First-principles data

Q: What does r2SCAN+rVV10 give for the reaction 1/2 O2(g) → O(surface) on Ge(100)-(2×1), with one H on each dimer atom, after adsorbing 3.1 O per nm² (1.28 nm² cell) (remark: this method missed its lab check on metals; a rebuilt layer, which a real surface needn't reach)?
A: The coverage-averaged reaction energy, 0 → this coverage is -2.67 eV and the mean energy change of the reaction on going from 1.6 nm⁻² to this coverage is -2.71 eV.